Computed values

Q: What does rVV10 give for CH3GeNO in No. 62?
A: The formation enthalpy is -0.23 eV/atom.

Q: What does DFT-HSE06 give for Ti2MnCdC in No. 123 (remark: doubtful: it includes the strain energy of another functional's geometry)?
A: The formation enthalpy is 0.04 eV/atom.

Q: What does MACE-MPA-0 (machine-learned potential) give for CsRb3Gd4O8 in No. 166?
A: The formation enthalpy is -2.75 eV/atom.

Q: What does DFT-r2SCAN give for Ti3NbN2 in No. 74?
A: The formation enthalpy is -1.36 eV/atom.